Ru substituting for Si at the (011) twin boundary in C54 TiSi2, 0.88 solute atoms per nm², with a the shortest axis and c the longest by RPBE (remark: not checked against measurements) -> segregation energy relative to the equivalent site in bulk TiSi2 (negative if bound), most stable site -0.57 eV
reaction SnCl4(NH3)(g) + e⁻ → SnCl3(NH3)⁺(g) + Cl(g) + 2e⁻ by B2GP-PLYP-D3(BJ)//ωB97X-D3(BJ) (remark: not checked against measurements) -> minimum energy thermochemically required for the reaction at 0 K 10.36 eV
bare GaAs(001)-c(4×4)α, neutral Zn atom on Ga's site, 1.28 nm² surface cell by r²SCAN+rVV10 (remark: this method missed its lab check; may include the trapping of the dopant's carrier) -> E_seg, 9th → 1st (outermost) layer (negative if favorable) -0.49 eV, segregation energy from the ninth atomic layer to the third atomic layer (negative if favourable) -0.14 eV, segregation energy from the ninth atomic layer to the fifth atomic layer (negative if favourable) -0.02 eV, segregation energy from the ninth atomic layer to the seventh atomic layer (negative if favourable) 0.00 eV
single Bi atom on Se-deficient freestanding monolayer 1H-MoSe2, one Se atom removed from the top surface by r²SCAN+rVV10 (remark: not checked against measurements; the saddle is unconfirmed) -> E_b(top→bottom) through the sheet, referenced to the landing site 6.97 eV, through-layer migration barrier for an atom landing on the lower face, relative to its landing site 4.16 eV
the gas-phase dissociative electron attachment e⁻ + AcOMe → CH3CO⁻ + OCH3, parent molecule: methyl acetate by ωB97M-V//ωB97X-D3(BJ) (remark: not checked against measurements) -> minimum energy thermochemically required for the reaction at 0 K 3.82 eV
wurtzite AlN (P63mc), point defect K_Al, charge state -2, free-carrier scattering neglected, defect concentration 1 × 10²⁰ cm⁻³, directionally averaged by PBEsol (partly with r²SCAN force constants) + T-matrix and Boltzmann transport (remark: the same calculation in r2SCAN missed its lab check on dopants that give free carriers; the defect's scattering is probably a little low) -> reduction in lattice thermal conductivity at 300 K 64 %, additional thermal resistivity at 300 K 5.8 m K/kW
gas-phase reaction Mo((CH3)3CN)2Cl2 → Mo((CH3)3CN)Cl2 + (CH3)3CN by ωB97M-V//PBE0-D3(BJ) (remark: not checked against measurements; unsure, as CCSD(T) disagrees; a species has a lower, rearranged form) -> ΔH_rxn at 298 K 406.4 kJ/mol
(111)-oriented CoSi2 with a bare surface ending in the atomic planes Si, Co, Si, O atom (bonded to 2 Si of the surface; one of 2 alike) of reacted O2 (split into 2 × O (on Si)), adsorbed at a surface density of 0.91 × 10¹⁴ per cm² by RPBE ΔSCF on r²SCAN+rVV10 geometries (remark: not checked against measurements; other products may be lower) -> O 1s BE shift from O with 2 bonded H neighbors in H2O vapor (WF of the adsorbate-free surface added) -4.66 eV